Simulation summary

## Ti$_{3}$Ir$_{2}$NiAl$_{3}$ (space group P$\bar{6}$2m), +3% biaxial strain in the (0001) plane
BEEF-vdW results
electronic density of states near the Fermi level (within about 0.2 eV): 0.567 states/eV per atom
strain-induced change in total energy: 24.25 meV atom⁻¹
half-trace of the in-plane stress tensor (compression negative): 8.330 GPa

## SrAl (space group Cmcm)
OFR2 results
electronic density of states near the Fermi level (within about 0.2 eV): 0.880 states/eV per atom
average band velocity magnitude at E$_{F}$: 3.198 10⁵ m/s

## HgGeSb$_{2}$ (space group R$\bar{3}$m), on the lattice of InGeSb2
WC results
electronic density of states near the Fermi level (within about 0.2 eV): 0.538 states/eV per atom
average band velocity magnitude at E$_{F}$: 9.572 10⁵ m/s

## CsCl-type MnZn
r²SCAN results
electronic density of states near the Fermi level (within about 0.2 eV): 0.478 states/eV per atom
average band velocity magnitude at E$_{F}$: 6.484 10⁵ m/s
spin polarisation of the electronic states near the Fermi level: -41.21 %
maximum spin magnetic moment on a single atom: 3.953 Bohr magnetons
experiment: Mn0.50Zn0.50 (alloy, β1, CsCl type, Pm-3m): ordered moment 3.4 μB (for Mn, canted, total Mn moment, neutron diffraction)

## Pd$_{5}$In (space group P4/mmm), on the lattice of Au5In
OFR2 results
electronic density of states near the Fermi level (within about 0.2 eV): 1.159 states/eV per atom

## CaAgCuSi$_{2}$ (space group I$\bar{4}$m2)
GGA-PBEsol results
electronic density of states near the Fermi level (within about 0.2 eV): 0.284 states/eV per atom
Hill-averaged shear modulus G$_{H}$: 50.54 GPa
aggregate Young's modulus Y (VRH): 128.9 GPa
elastic constant C$_{11}$: 162.3 GPa
elastic constant C$_{12}$: 39.82 GPa
elastic constant C$_{13}$: 71.61 GPa

## Ti4MoWC4 (space group Pm), -0.75% biaxial strain in the (001) plane
mBEEF results
electronic density of states near the Fermi level (within about 0.2 eV): 0.267 states/eV per atom

## La$_{4}$Lu (space group R$\bar{3}$m), at 2 GPa
GGA-PBEsol results
electronic density of states near the Fermi level (within about 0.2 eV): 1.659 states/eV per atom